Computed values

* Ti<sub>3</sub>Ag<sub>3</sub>S<sub>8</sub> in R-3m, rhombohedral, Xe<sub>i</sub><sup>×</sup> center, 28-atom cell, from the pure elements: r²SCAN+SOC (remark: doubtful: it includes the strain energy of another functional's geometry) defect formation enthalpy ΔH<sub>f</sub> 3.06 eV